Simulation summary

At the DFT-r2SCAN level, MgRhH (space group No. 139) shows a formation energy of -0.47 eV/atom.
In experiments on KC8 (Fddd), the formation enthalpy is -32.1 kJ/mol. At the DFT-PBEsol level, KC8 (space group P6/mmm) shows a formation energy of -0.05 eV/atom.
At the r2SCAN+D4 level, LiAlTe2 (space group No. 156) shows a formation energy of -0.72 eV/atom.
At the optB86b-vdW level, AgMgScBr6 (space group No. 149) shows a formation energy of -1.36 eV/atom.